Simulation summary

crystal & case & method & d_min(O–Ir), adsorbate O to surface Ir [Å] & length of the O–H bond in the adsorbed state [Å] \\
\hline
OH adsorbed on Ir(211) precovered with 1.6 hfac per nm² & 1.82 nm² cell, hfac: hexafluoroacetylacetonate & rev-vdW-DF2 & 2.10 & 0.98 \\